Na2Li2CaP2 in R-3m, #166
functional: r²SCAN
calculated band gap: 1.6 eV

PtCuIn4 in I422
functional: HSE06
calculated band gap: 0.0 eV

Al2B3P4Sb in R3m, #160
functional: HSE06
calculated band gap: 1.1 eV

Zr3S4Se2 in C2/m, #12
functional: r2SCAN+rVV10
calculated band gap: 0.8 eV